{"formula": "aluminum nitride AlN", "sg": "F-43m, no. 216", "case": "Ca_Al at the ISF on the (111) plane, charge -1, relative to its site in the bulk on the polar fault's lower-energy side", "xc": "r2SCAN (VASP)", "remark": "not checked against measurements; uncertain by about 0.02 eV from the potential step across the fault", "E_seg (hexagonal stacking, 0.3 Å from the fault midplane toward the cation face) [eV]": 0.184, "site energy E_site in hexagonal (ABA) stacking at a distance of 2.2 Å from the central plane of the fault in the anion-face direction [eV]": 0.054, "site energy ΔE in a cubic stacking environment, 2.8 Å from the centre of the planar defect towards the cation-terminated face [eV]": 0.311, "relative energy of the site in a cubic-stacked layer 4.7 Å from the fault centre towards the anion-terminated face [eV]": -0.085, "relative energy of the site in a cubic-stacked layer 12.3 Å from the fault centre towards the anion-terminated face [eV]": -0.002}
{"formula": "Ru", "sg": "P63/mmc, no. 194", "case": "Mn impurity on the (0001) surface, unreconstructed, with the A step (close-packed, with a square microfacet), on the vicinal (01-19) surface with terraces 10.5 Å wide on average, between A and B steps in turn, one Mn per 8.1 Å of step, relative to Mn in place of a top-layer Ru atom in the terrace's middle", "xc": "RPBE on rescaled PBEsol geometries", "remark": "not checked against measurements; a single point with large forces left, so relaxing it would change the energy", "site energy E_site of an impurity substituting for a host Ru atom in the step-edge row [eV]": -0.21, "substitutional site energy at a surface-layer Ru position at the step bottom [eV]": 0.11, "energy of the adatom site at the step, with the extra Ru atom at its bulk chemical potential [eV]": -0.18, "terrace adatom site energy E_site (bulk reference for the extra host Ru atom) [eV]": 0.68}
{"formula": "Co", "sg": "Fm-3m, no. 225", "case": "Sn impurity on the (111) surface, unreconstructed, with the B step (close-packed, with a triangular microfacet), on the vicinal (332) surface with terraces 11.3 Å wide, one Sn per 7.3 Å of step, relative to Sn in place of a top-layer Co atom in the terrace's middle", "xc": "r2SCAN+rVV10 on rescaled PBEsol geometries", "remark": "not checked against measurements", "site energy E_site of an impurity substituting for a host Co atom in the step-edge row [eV]": -0.45, "substitutional site energy at a surface-layer Co position at the step bottom [eV]": 1.60, "energy of the adatom site at the step, with the extra Co atom at its bulk chemical potential [eV]": -0.06, "terrace adatom site energy E_site (bulk reference for the extra host Co atom) [eV]": 0.49}
{"formula": "Au", "sg": "Fm-3m, no. 225", "case": "interstitial He atom at an intrinsic stacking fault (ISF) on (111), relative to its lowest site in the bulk", "xc": "PBEsol on rescaled r2SCAN geometries (VASP)", "remark": "not checked against measurements", "E_seg (0.3 Å from the fault midplane, coordinated by 4 Au) [eV]": -0.066}
{"formula": "BP", "sg": "F-43m, no. 216", "case": "substitutional Be solute on the B site at a coherent (111) twin boundary, a rotation twin, charge -1, relative to its site in the bulk on the polar fault's lower-energy side", "xc": "PBEsol on rescaled r2SCAN geometries (VASP)", "remark": "not checked against measurements; uncertain by about 0.005 eV from the potential step across the fault", "site energy E_site in hexagonal (ABA) stacking at a distance of 1.0 Å from the central plane of the fault in the anion-face direction [eV]": -0.025, "site energy ΔE in a cubic stacking environment, 1.6 Å from the centre of the planar defect towards the cation-terminated face [eV]": -0.050}
{"formula": "cadmium selenide CdSe", "sg": "P63mc, no. 186", "case": "Li interstitial at the (0001) I2 stacking fault, charge +1, relative to its lowest site in the bulk on the polar fault's lower-energy side", "xc": "HSE06 on r2SCAN geometries (VASP)", "remark": "not checked against measurements; uncertain by about 0.01 eV from the potential step across the fault", "relative energy of the site coordinated by 4 Se, 1.3 Å from the fault centre towards the anion-terminated face [eV]": -0.178}
{"formula": "W", "sg": "Im-3m, no. 229", "case": "Al impurity on the (110) surface, unreconstructed, with the step along [1-11], on the vicinal (5 4 -1) surface with terraces 11.6 Å wide, one Al per 8.2 Å of step, relative to Al in place of a top-layer W atom in the terrace's middle", "xc": "r2SCAN+rVV10 on rescaled PBEsol geometries", "remark": "not checked against measurements", "site energy E_site of an impurity substituting for a host W atom in the step-edge row [eV]": -0.23, "substitutional site energy at a surface-layer W position at the step bottom [eV]": 0.92, "energy of the adatom site at the step, with the extra W atom at its bulk chemical potential [eV]": -0.11, "terrace adatom site energy E_site (bulk reference for the extra host W atom) [eV]": 0.78}
{"formula": "C", "sg": "Fd-3m, no. 227", "case": "Sb_C at the ISF on the (111) plane, charge 0, with its carrier, as in a heavily doped crystal, relative to its site in the bulk", "xc": "PBEsol on rescaled r2SCAN geometries (VASP)", "remark": "not checked against measurements", "site energy at 0.3 Å from the fault center (hexagonal stacking) [eV]": -0.608, "site energy at 1.8 Å from the fault center (hexagonal stacking) [eV]": -0.214}